Calculated properties

Q: What does DFT (PBEsol) give for Pb substituting for W in WRh3 (P63/mmc) (1 in 6)?
A: The DOS near E_F (about ±0.4 eV) is 0.708 states/eV per atom.

Task: estimate the DFT (PBEsol) result for triclinic As3 Nb2 P5 Ta2 (P1).
Answer: formation enthalpy -0.69 eV/atom

Task: estimate the HSE06 hybrid DFT result for a (10-10)-oriented surface of hexagonal Te2 Ti6 Zn1 (P-62m) (18.3 Å film) (remark: doubtful: it includes the strain energy of another functional's geometry).
Answer: surface formation energy 1.46 J/m^2

Q: What does DFT (PBEsol) give for a film, in (10-10) orientation, of Cu1 Pt2 Si2 Sr1 (about 11 Å thick (on the ordered crystal's own axes), with Co for the outermost Pt) (remark: doubtful)?
A: The spin polarization near E_F is -51.48 %.

Q: What does HSE06 hybrid DFT give for a (1 0 0)-oriented surface of monoclinic Au3 In2 Pd1 (C2/m) (11.9 Å film) (remark: doubtful: it includes the strain energy of another functional's geometry)?
A: The surface formation energy is 0.98 J/m^2.

Q: What does EV93 give for a neutral F interstitial in PdZnF4 (I-4) (24-atom cell)?
A: The total magnetic moment per cell is 0.999 μ_B and the maximum spin magnetic moment on a single atom is 0.314 μ_B.

Q: What does r2SCAN meta-GGA give for O(S) in rhombohedral S1 Se2 Te1 Zn4 (R3m) (1 in 4)?
A: The length of lattice vector a is 4.012 angstrom, the c-axis lattice parameter is 39.16 angstrom, the average distance from the dopant site to its 4 nearest neighbors is 2.120 angstrom and the ΔV/V (per-atom volumes) is -2.519 %.

Q: What does DFT (PBEsol) give for hexagonal Ba3 Bi2 Na3 P1 (P-62m)?
A: The single-crystal elastic constant C13 is 18.09 GPa, the single-crystal elastic constant C33 is 54.56 GPa, the single-crystal elastic constant C44 is 22.34 GPa, the Poisson's ratio from the Hill-averaged bulk and shear moduli is 0.234, the polycrystalline longitudinal sound velocity is 3.211 km s⁻¹ and the aggregate shear-wave velocity V_S is 1.891 km s⁻¹.

Task: estimate the PET-MAD-S 1.6 (machine-learned potential) result for monoclinic Ca1 Cu1 Mg1 (P2_1/c).
Answer: Hill shear modulus 18.99 GPa, isotropic Young's modulus in the Voigt–Reuss–Hill (VRH) scheme 49.12 GPa, Poisson's ratio from the Hill-averaged bulk and shear moduli 0.293, polycrystalline longitudinal sound velocity 4.593 km s⁻¹, aggregate shear-wave velocity V_S 2.484 km s⁻¹ and θ_D from elastic constants 290.2 K

Q: What does BEEF-vdW give for a film, in (101) orientation, of La1 Sc2 Y2 (about 12 Å thick (on the ordered crystal's own axes), with Hf for the outermost Sc)?
A: The DOS near E_F (about ±0.2 eV) is 1.670 states/eV per atom.

Q: What does SOGGA11 give for Cd(In) in monoclinic In2 Sc3 Te6 (C2/m) (1 in 6)?
A: The DOS near E_F (about ±0.4 eV) is 0.232 states/eV per atom.

Q: What does PET-OMAD-S (machine-learned potential) give for hexagonal Ga1 Mg1 Pd1 (P-62m)?
A: The formation enthalpy is -0.59 eV/atom.